Calculated properties

## In2Ir2La [P4/nmm], face: (0 0 1)
r²SCAN results
average surface energy of the equilibrium crystal shape: 1.03 J/m^2
fractional area of the dominant set of symmetry-equivalent faces on the Wulff polyhedron: 28 %
flatness of the Wulff construction: 1
degree of elongation of the equilibrium particle shape: 1.18
equilibrium crystal shape (ECS) sphericity Ψ: 0.97
formation energy E_f of 5 nm NPs: -0.313 eV/atom

## Nb4NiSn2 [I4/mcm]
r²SCAN results
average surface energy of the equilibrium crystal shape: 1.58 J/m^2
fractional area of the dominant set of symmetry-equivalent faces on the Wulff polyhedron: 49.1 %
flatness of the Wulff construction: 1
degree of elongation of the equilibrium particle shape: 1.34
equilibrium crystal shape (ECS) sphericity Ψ: 0.92
formation energy E_f of 5 nm NPs: 0.105 eV/atom